{"compound": "third transition structure along the Si–N scission pathway for the aqueous reaction of OH⁻ with silicon nitride modeled as a Si(NH₂)₂F-NHSiH₃ cluster", "system": "1 further explicit water, etchant at 1 mol/L, associative path; at this point: Si-N breaks and H transfer", "method": "ωB97M-V/SMD//B3LYP-D4", "Wiberg bond index of the Si–N bond to the leaving group": 0.22, "IAO partial charge of the central Si [e]": 1.82, "partial charge on the leaving nitrogen from intrinsic atomic orbital analysis [e]": -1.00}
{"compound": "first transition state for cleavage of the Si-N bond in the silicon nitride cluster model Si(NH₂)₃-N(SiH₃)₂ by aqueous HF₂⁻", "system": "3 further explicit waters, etchant at 1 mol/L, associative path; at this point: Si-F forms", "method": "ωB97M-V/SMD//B3LYP-D4", "Wiberg bond index of the Si–N bond to the leaving group": 0.76, "IAO partial charge of the central Si [e]": 1.73, "partial charge on the leaving nitrogen from intrinsic atomic orbital analysis [e]": -1.32, "Wiberg bond index (WBI) for the incipient Si–F bond": 0.14}
{"compound": "transition state of the first step of aqueous silicon–nitrogen bond cleavage by H₃PO₄ in the silicon nitride model compound Si(OH)₃–NH₂", "system": "2 further explicit waters, etchant at 1 mol/L, associative path; at this point: Si-O forms", "method": "ωB97M-V/SMD//B3LYP-D4", "Wiberg bond index of the Si–N bond to the leaving group": 0.53, "IAO partial charge of the central Si [e]": 1.91, "partial charge on the leaving nitrogen from intrinsic atomic orbital analysis [e]": -0.78, "Wiberg bond index (WBI) for the incipient Si–O bond": 0.09}
{"compound": "third transition state in the aqueous cleavage of the Si-N bond of Si(NH2)2(OH)-NHSiH3 (a cluster model of silicon nitride) by two HF", "system": "3 further explicit waters, etchant at 1 mol/L, its parts already together, associative path; at this point: Si-F forms", "method": "ωB97M-V/SMD//B3LYP-D4", "Wiberg bond index of the Si–N bond to the leaving group": 0.78, "IAO partial charge of the central Si [e]": 1.85, "partial charge on the leaving nitrogen from intrinsic atomic orbital analysis [e]": -1.19, "Wiberg bond index (WBI) for the incipient Si–F bond": 0.07}
{"compound": "fourth intermediate in the aqueous cleavage of the Si-N bond of Si(NH2)2(OH)-NHSiH3 (a cluster model of silicon nitride) by water (helped by acetic acid)", "system": "3 further explicit waters, etchant at 1 mol/L, associative path; at this point: adduct", "method": "ωB97M-V/SMD//B3LYP-D4", "Wiberg bond index of the Si–N bond to the leaving group": 0.67, "IAO partial charge of the central Si [e]": 1.75, "partial charge on the leaving nitrogen from intrinsic atomic orbital analysis [e]": -1.20}
{"compound": "second transition state for cleavage of the Si-N bond in the silicon nitride cluster model Si(OH)₃-NH₂ by aqueous OH⁻", "system": "no further explicit waters, etchant at 1 mol/L, associative path; at this point: Si-N breaks", "method": "ωB97M-V/SMD//B3LYP-D4", "Wiberg bond index of the Si–N bond to the leaving group": 0.20, "IAO partial charge of the central Si [e]": 1.81, "partial charge on the leaving nitrogen from intrinsic atomic orbital analysis [e]": -0.80}
{"compound": "transition state of the first step of aqueous silicon–nitrogen bond cleavage by H₃PO₄ in the silicon nitride model compound Si(NH₂)₂F–NH₂", "system": "3 further explicit waters, etchant at 1 mol/L, associative path; at this point: Si-O forms", "method": "ωB97M-V/SMD//B3LYP-D4", "Wiberg bond index of the Si–N bond to the leaving group": 0.53, "IAO partial charge of the central Si [e]": 1.91, "partial charge on the leaving nitrogen from intrinsic atomic orbital analysis [e]": -0.82, "Wiberg bond index (WBI) for the incipient Si–O bond": 0.04}
{"compound": "first intermediate in the aqueous cleavage of the Si-N bond of Si(NH2)2F-NHSiH3 (a cluster model of silicon nitride) by acid hydrolysis with H3O⁺", "system": "3 further explicit waters, etchant at 1 mol/L, associative path; at this point: adduct", "method": "ωB97M-V/SMD//B3LYP-D4", "Wiberg bond index of the Si–N bond to the leaving group": 0.82, "IAO partial charge of the central Si [e]": 1.82, "partial charge on the leaving nitrogen from intrinsic atomic orbital analysis [e]": -1.17, "Si-O Wiberg bond order (new bond)": 0.43}